Compound, Symmetry, Method, Shear modulus [GPa], Young's modulus [GPa], Poisson ratio, Density [g/cm³], Hydrostatic bulk modulus [GPa], Universal anisotropy index
rhombohedral lutetium scandium oxide (Lu3ScO6), R-3, DFT (r2SCAN), 75.3, 196, 0.30, 8.27, 167, 0.22
tetragonal titanium molybdenum germanide (Ti2MoGe2), P4/mbm, DFT (r2SCAN), 86.9, 223, 0.28, 7.19, 166, 1.0
monoclinic Ca3GaSn3 intermetallic, C2/m, DFT (r2SCAN), 19.6, 51.1, 0.30, 4.64, 43.4, 1.9
monoclinic BaMg9Pd3 intermetallic, C2/m, DFT (r2SCAN), 19.2, 51.1, 0.33, 4.03, 48.9, 1.9